DFT results

Task: estimate the SevenNet-0 (machine-learned potential) result for InCuAgNi (space group #47) (remark: without LO-TO splitting).
Answer: highest zone-center phonon frequency 196 cm⁻¹

Task: estimate the rev-vdW-DF2 result for PtSiCSn (space group #160) (at p = 8 GPa).
Answer: volume 15 Å³ per atom